formula & functional & remark & valence band maximum relative to the vacuum level [eV] & conduction band minimum relative to the vacuum level [eV] \\
\hline
hydroxylated α-Al2O3(0001), with 15.3 bridging OH per nm² & r²SCAN+rVV10 & a thin slab's edges, which may be those of its other face & -5.57 & -0.57 \\